Relaxed structures from a DFT study of the gas-phase oxidative addition Ru(C6H6) + HBr → RuH(C6H6)Br

They can include metastable forms and fragments. Learned potentials proposed many of the starting structures.

A free molecule (1 Br, 6 C, 7 H and 1 Ru atoms, singlet), relaxed in ωB97X-D3(BJ):
15
pbc="F F F"
Ru -0.105 1.003 0.438
Br 1.177 2.584 1.712
C -0.736 -0.974 0.872
H -1.313 -1.262 1.754
C -1.425 -0.538 -0.296
H -2.515 -0.493 -0.305
C -0.672 0 -1.365
H -1.171 0.47 -2.213
C 0.748 0.074 -1.243
H 1.322 0.6 -2.008
C 1.438 -0.572 -0.158
H 2.526 -0.515 -0.097
C 0.697 -1.092 0.897
H 1.196 -1.454 1.798
H -1.167 2.171 0.212

The reactants' complex (1 Br, 6 C, 7 H and 1 Ru atoms, triplet), relaxed in ωB97X-D3(BJ):
15
pbc="F F F"
Ru -0.725 0.163 0.692
C -0.006 1.198 -1.113
H -0.256 2.193 -1.485
C -0.803 0.074 -1.486
H -1.67 0.213 -2.134
C -0.484 -1.225 -0.99
H -1.102 -2.082 -1.267
C 0.643 -1.403 -0.137
H 0.887 -2.396 0.247
C 1.444 -0.284 0.218
H 2.298 -0.419 0.887
C 1.12 1.015 -0.261
H 1.729 1.873 0.03
Br -0.853 0.434 3.222
H -2.221 0.646 3.578
